{"formula": "wurtzite ZnO", "sg": "No. 186", "case": "Ag_Zn–Li_i complex, charge 0, Cs symmetry, local vibrational mode: the 6th highest of 6, mostly of atoms other than the defect's Li, in a phonon gap", "xc": "DFT-r2SCAN", "remark": "its lab check passed, but had no case like this", "harmonic vibrational frequency [cm^-1]": 314, "harmonic vibrational wavenumber after ⁷Li → ⁶Li substitution of the defect Li atom [cm^-1]": 314, "harmonic wavenumber after ¹⁶O → ¹⁸O isotopic substitution of one oxygen atom 1.82 Å from the defect's lithium [cm^-1]": 304}
{"formula": "α-cristobalite SiO2(101) slab bearing 4.9 single silanols (≡Si-OH) per square nanometer of surface", "case": "band of the Hf-O stretch of OH bonded to Hf (one mode per cell) at the reacting site after the step Hf-O-H* + ZnEt2 → Hf-O-ZnEt* + C2H6 (earlier: HfCl4 binds at O-H and loses Cl as HCl, then H2O replaces the grafted group's Cl with OH, releasing HCl (three times)), lateral cell size 1.6 nm²", "xc": "DFT-PBEsol", "remark": "such values missed their lab check in r2SCAN+rVV10; another conformer than in r2SCAN+rVV10; the product may have lower forms; less sure, as it couples to atoms that were held", "harmonic frequency [cm^-1]": 605}
{"formula": "bixbyite In2O3", "case": "Ge_In–Si_In complex, charge +2, C1 symmetry, local vibrational mode: the 3rd highest of 5 found about its light atoms", "xc": "DFT-r2SCAN", "remark": "its lab check passed, but had no case like this", "harmonic vibrational frequency [cm^-1]": 737, "harmonic frequency with the defect's ²⁸Si replaced by ³⁰Si [cm^-1]": 726, "harmonic wavenumber after ¹⁶O → ¹⁸O isotopic substitution of one oxygen atom 1.70 Å from the defect's silicon [cm^-1]": 729}
{"formula": "zinc-blende InP", "sg": "F-43m", "case": "Be on In's site next to N on P's site, charge +2, Cs symmetry, further mode above the host's phonon bands: the 3rd highest of 4, largest on a P with 4 In as neighbours", "xc": "DFT-r2SCAN", "harmonic vibrational frequency [cm^-1]": 354}